Calculated properties

Q: What does r2SCAN meta-GGA give for rhombohedral Ga<sub>3</sub>AlP<sub>2</sub>Sb<sub>2</sub> in R3m, #160?
A: The volume is 25 Å³ per atom.